* (001)-oriented polar orthorhombic HfO<sub>2</sub> (space group Pca2_1) between short-circuited (110)-oriented molybdenum electrodes, 8 cation planes thick, bcc Mo strained to fit the film, abrupt single-domain model, polarization counted from cubic fluorite, with 1/2 O added and 1/2 H added for each outermost cation at its top interface, polarized toward the top interface, planes counted from the interface that the polarization points away from: r2SCAN+rVV10 (remark: not checked against measurements) DOS at the Fermi level in cation layer 1 0.092 per eV per cation, DOS at the Fermi level in cation layer 2 0.0054 per eV per cation, DOS at the Fermi level in cation layer 3 0.00029 per eV per cation, DOS at the Fermi level in cation layer 4 2e-05 per eV per cation, DOS at the Fermi level in cation layer 5 2.6e-05 per eV per cation, DOS at the Fermi level in cation layer 6 0.00037 per eV per cation
* polar Pca2_1 Hf<sub>0.5</sub>Zr<sub>0.5</sub>O<sub>2</sub>(001) slab between the Ti faces of two TiN(111) electrodes shorted together, 8 cation planes thick, ordered alloy, rock-salt TiN strained to fit the film, abrupt single-domain model, polarization counted from cubic fluorite, with Ru in place of the metal of the electrode's first plane at its top interface, polarized away from the top interface, planes counted from the interface that the polarization points away from: r2SCAN+rVV10 (remark: not checked against measurements; the film became distorted at an interface) DOS at the Fermi level in cation layer 1 0.026 per eV per cation, DOS at the Fermi level in cation layer 2 0.0016 per eV per cation, DOS at the Fermi level in cation layer 3 0.00017 per eV per cation, DOS at the Fermi level in cation layer 4 8.2e-05 per eV per cation, DOS at the Fermi level in cation layer 5 0.00066 per eV per cation, DOS at the Fermi level in cation layer 6 0.0098 per eV per cation